HSE06 (relaxed in HSE06) run on low-density amorphous InGaZnO4 (4.75 g/cm³) with one O atom replaced by N, where the host O had bonds of 1.86 Å to Ga and 1.96, 2.00 and 2.07 Å to Zn, Fermi level at the bottom of the conduction band, with respect to 1/2 N2 and 1/2 O2 (remark: a learned potential made the glass; not checked against measurements, and a related check on crystals missed; one site in one model) finished: energy required to form the defect in charge state +1 = 6.51 eV, energy required to form the defect in charge state 0 = 4.99 eV, energy required to form the defect in charge state -1 = 3.91 eV
HSE06-D3(BJ)//r2SCAN+rVV10 run on methylated a-SiO2 slab modeling SiOCH, bearing 2.8 Si-CH3 groups and 1.4 OH groups per nm², reaction OH* + tBuCOOH → O2CtBu* + H2O (tBuCOOH = pivalic acid), 1.45 nm² supercell (remark: r2SCAN+rVV10 missed its lab check on barriers; one patch of a glass that a learned potential made; the slab may have a lower form) finished: reaction barrier from the adsorbed state = 1.07 eV, saddle-point energy relative to the isolated reactants = 0.15 eV